Simulation summary

## rhombohedral ordered InAs0.4Sb0.6 (No. 166)
PET-OMAD-S (machine-learned potential) results
average volume per atom: 25.4 A^3/atom

## orthorhombic Nb3W intermetallic (No. 71)
PBEsol results
average volume per atom: 17.0 A^3/atom